{"formula": "clean (111) surface of copper", "case": "surface Cu atom (bonded to 9 Cu, and to I of the adsorbate; level with the adsorbate-free surface's top heavy atom; one of 9 alike) beside reacted SiI4 (split into ISi (on Cu) and 3 × I (on Cu)), 1.14 nm⁻² coverage", "xc": "r2SCAN on r2SCAN+rVV10 geometries", "remark": "other products may be lower", "Bader charge of Cu (ground state) [e]": 0.07, "Bader charge of Cu (with the core hole, counting its charge) [e]": 0.57}